DFT results

When SiH2(NHtBu)2 adsorbed on hydroxylated wurtzite ZnO(0001), with 5.6 bridging OH per nm² (coverage 0.69 per nm², intact) is calculated with r2SCAN+rVV10 (remark: the slab has an unscreened polarization field; a bond of the surface opens), the shortest bond from adsorbate N to surface Zn is 2.16 Å, the shortest bond from adsorbate Si to surface O is 1.71 Å, the shortest bond from adsorbate H to surface Zn is 1.66 Å, the shortest H···O hydrogen-bond distance (adsorbate N-H donor) is 1.82 Å, the largest-magnitude change in Si-H bond length on adsorption (signed) is 0.214 Å and the largest-magnitude change in Si-N bond length on adsorption (signed) is 0.130 Å.
We ran DD-PBE0 on HSE06 geometries on a defect pair of a gallium-on-silicon substitution and a sulfur-on-carbon substitution in 4H-SiC (4H polytype, charge 0, spin 1/2, on the hexagonal site of C and the hexagonal site of Si, about C1 symmetry, nucleus: Si with 3 C at 1.83 to 1.84 Å and 1 S at 2.19 Å, with the most spin) (remark: may not be the lowest state of this charge; the cell is far too small for this state; sensitive to the k-mesh) and found that its spin density integrated over the atom's Voronoi cell is 0.109 electrons.
We ran ωB97X-D3(BJ) on the vapor-phase conversion of Ga(C<sub>2</sub>H<sub>5</sub>)(CH<sub>3</sub>)<sub>2</sub> and Al(CH<sub>3</sub>)<sub>3</sub> into Ga(CH<sub>3</sub>)<sub>3</sub> and Al(C<sub>2</sub>H<sub>5</sub>)(CH<sub>3</sub>)<sub>2</sub> by exchange of ligands and found that its distance between the newly bonded Ga and C atoms in the first product is 1.97 Å, its Mayer bond order (MBO) of the newly formed Ga–C bond in the first product is 1.03, its Hirshfeld stockholder charge on the first product's gallium atom is 0.52 e, its Al-C bond length in the second product (bond formed by the reaction) is 1.96 Å, its second-product Mayer bond order for the newly created Al–C bond is 1.01 and its Hirshfeld charge of the aluminum atom in the second product is 0.58 e.
When CH<sub>2</sub>OH adsorbed on CH<sub>2</sub>CHCH<sub>2</sub>-precovered Ru(0001) with 2.9 CH<sub>2</sub>CHCH<sub>2</sub> per nm² (1.02 nm² cell) is calculated with rev-vdW-DF2, the shortest C–Ru bond length between adsorbate and surface is 2.13 Å, the shortest O–Ru bond length between adsorbate and surface is 2.29 Å, the d<sub>max</sub>(C-H) within the adsorbate is 1.15 Å, the C–O bond length in the adsorbate is 1.48 Å and the O–H bond length in the adsorbate is 0.99 Å.
We ran HSE06 on r2SCAN geometries on an In atom (bonded to 6 O; 2.67 Å from the defect) at an O vacancy holding one H (charge +1; as H on metal; the missing O was bonded to 3 In and 1 Ga; nearest metals In at 2.5 Å, In at 2.5 Å, In at 2.7 Å, Ga at 2.7 Å and In at 3.0 Å) in amorphous In-Ga oxide (In:Ga = 1:1) (remark: such values missed their lab check, which had only other elements; a learned potential made the glass; includes a lasting rearrangement of the glass) and found that its ¹¹⁵In C_Q is -215 MHz.
When initially unpassivated rhodium (100) surface with bromine adsorbed to an areal density of 7.0 atoms/nm² (1.15 nm² cell) is calculated with rev-vdW-DF2//r2SCAN+rVV10 (remark: its electronic state is in doubt; r2SCAN+rVV10 missed its lab check on level shifts; r2SCAN+rVV10's magnetism here may be an artefact), the E<sub>vac</sub> − E<sub>F</sub> is 4.50 eV and the ΔWF vs. unmodified surface is -0.88 eV.
When atomic H adsorbed on Al/Co-terminated CoAl(110) precovered with 3.3 I per nm² (0.91 nm² cell) is calculated with r2SCAN+rVV10//rev-vdW-DF2 (remark: the same calculation in rev-vdW-DF2 missed its lab check on clean surfaces; the slab's lower magnetic state isn't used), the energy of formation from H<sub>2</sub>(g) is -0.99 eV and the change in E<sub>ads</sub> with respect to the pristine surface (positive = less strongly bound) is -0.13 eV.
When BAs:Si (F-43m, [Si] = 1.1×10²¹ cm⁻³, 3.12% of the As sublattice) (periodic array of neutral dopants, at the undoped r2SCAN lattice, no spin-orbit coupling) is calculated with DFT (r2SCAN) (remark: not checked against measurements), the p/N<sub>A</sub> is 1.
We ran DD-RSH-CAM on a beryllium-on-dysprosium substitution in Dy2 O3 in #206 (on the 8a site with 6 O neighbours at a mean 2.28 Å) (remark: this method missed its lab check on levels) and found that its zero-phonon energy for electron capture at a centre of charge 0 is 4.33 eV, its relaxation energy for electron capture in charge state 0 is 1.31 eV, its avg. phonon energy (e⁻ capture at q = 0) is 46 meV, its HR factor S, lower limit (e⁻ capture, charge state 0) is 28.8, its classical energy barrier to non-radiative electron capture by the defect in charge state 0 is 1.74 eV and its E<sub>em</sub> (radiative e⁻ capture, initial charge 0) is 3.02 eV.
When an O atom (bonded to 2 Ga and 1 Zn; 2.56 Å from the defect) at an O vacancy (charge 0; the missing O was bonded to 3 Ga; nearest metals Ga at 1.4 Å, Ga at 1.9 Å, Ga at 2.7 Å, Zn at 3.2 Å and Ga at 3.5 Å) in amorphous ternary oxide containing gallium and zinc in a mole ratio of 2 to 1 is calculated with HSE06 on r2SCAN geometries (remark: such values missed their lab check; a learned potential made the glass; the sign means little, as η is near 1), the C_Q(¹⁷O) is 4.72 MHz.
When a sulfur-on-oxygen substitution in monoclinic ZrO<sub>2</sub> (charge +1, spin 1/2, on the O site with 3 Zr at a mean 2.09 Å, about C1 symmetry, nucleus: O with 4 Zr at 2.14 to 2.33 Å, 2.95 Å from the atom with the most spin) is calculated with hybrid DFT (HSE06) (remark: this charge is never the stable one), the ¹⁷O hyperfine coupling (A<sub>xx</sub> + A<sub>yy</sub> + A<sub>zz</sub>)/3 is -6.10 MHz, the ¹⁷O dipolar hyperfine coupling T (A∥ = a<sub>iso</sub> + 2T) is -2.20 MHz, the ¹⁷O quadrupole coupling constant is -0.82 MHz, the quadrupole asymmetry parameter is 0.89, the spin density integrated over the atom's Voronoi cell is 0.013 electrons and the atomic s spin population ρ<sub>s</sub> (PAW sphere) is 0.001 electrons.
We ran DFT (r2SCAN) on migration of the potassium interstitial in zinc-blende GaAs in #216 (path: the lowest for long-range travel, charge +1) (remark: this method missed its lab check) and found that its activation energy for migration under hydrostatic strain, volume change -1.5% is 1.355 eV, its activation energy for migration under hydrostatic strain, volume change +1.5% is 1.313 eV, its activation energy for migration in the most favorable orientation, (001) biaxial strain of -2% is 1.290 eV, its migration energy at -1% strain under uniaxial stress along [110], most favorable orientation is 1.280 eV and its migration energy at +1% strain under uniaxial stress along [110], most favorable orientation is 1.237 eV.
We ran r2SCAN+rVV10 on rescaled rev-vdW-DF2 geometries on Sc_Nb in Nb(110) (site depth 2.2 Å) (remark: the same calculation in rev-vdW-DF2 missed its lab check on pure metals) and found that its formation energy of substitutional Sc on the Nb site (referenced to the elemental solids) is 0.71 eV and its E<sub>seg</sub> (vs. equivalent site 4.6 Å deep, negative when this site is preferred) is 0.05 eV.
We ran DFT (r2SCAN) on a Zn atom (bonded to 4 O; 2.86 Å from the defect) at an O vacancy (charge +2; the missing O was bonded to 4 Zn; nearest metals Zn at 1.9 Å, Zn at 2.2 Å, Zn at 2.4 Å, Zn at 2.7 Å and Zn at 2.9 Å) in a-InGaZnO (In:Ga:Zn = 1:1:2) (remark: such values missed their lab check; a learned potential made the glass) and found that its C_Q (e²qQ/h) of ⁶⁷Zn is 21.1 MHz and its η (EFG) is 0.87.
When the reaction AlH3(N(CH3)3)* → AlH2(N(CH3)3)* + H* on Al-terminated RuAl(100) precovered with 2.5 Me-amd per nm² (1.61 nm² cell, Me-amd: N,N'-dimethylacetamidinate) is calculated with rev-vdW-DF2 (remark: this method missed its lab check on clean surfaces' barriers), the forward barrier E<sub>a</sub>,fwd, referenced to the adsorbed reactant is 0.81 eV.
We ran r2SCAN+rVV10 on the ligand transfer F* + SiF2Cl2 → Cl* + SiF3Cl, which hands Cl to a top La atom (originally bonded to 9 F) on LaF<sub>3</sub> surface with (0001) orientation (1.33 nm² cell) (remark: this method missed its lab check on barriers; a higher saddle may lie on the way; other bonds change too) and found that its barrier height measured from the adsorbed state is 0.47 eV.